Ga6NP5 [C222, No. 21], neutral P self-interstitial, cell size N_atoms = 24
functional: r2SCAN+D4
net μ_spin per cell: 1 μB
maximum atom-resolved spin moment: 0.138 μB

Zr2Ta6Rh [Immm, No. 71]
functional: DFT-PBEsol
electronic density of states near the Fermi level (within about 0.4 eV): 1.068 states/eV per atom
formation energy referenced to the I4/mmm phases of Zr8Rh and Ta8Rh: 96.67 meV/atom

Ni2AuSn2 [P3m1]
functional: DFT-PBEsol
frequency of the lowest Γ-point optical mode (negative values denote imaginary frequencies): 64.45 1/cm

Pb7S3Se3Te [Cm, No. 8], Pb-site Sn (site 2 of 7), on 1 of 21 sublattice sites
functional: r2SCAN+rVV10
substitution energy: 0.5 eV

Pd3Ag13 [Amm2, No. 38], Pd-site Zn (next to 11 Ag and 1 Pd), on 1 of 6 sublattice sites
functional: DFT (LDA)
electronic density of states near the Fermi level (within about 0.4 eV): 0.281 states/eV per atom

IrNi5 (010) surface [Amm2, No. 38], 7.6 Å thick layer
functional: v2-sregTM
net magnetization: 0.7 Bohr magnetons per atom

ordered Ga0.75Al0.125In0.125Se0.5S0.5 [Cm, No. 8]
functional: HSE06+D3(BJ)
remark: doubtful: it includes the strain energy of another functional's geometry
formation energy referenced to the P3m1 phases of Ga3AlSe2S2 and Ga3InSe2S2: -6.467 meV/atom

ordered In0.6Ga0.4As (100) surface [C2, No. 5], 18.7 Å thick layer
functional: DFT-r2SCAN
surface energy per unit area: 1.0 J m-2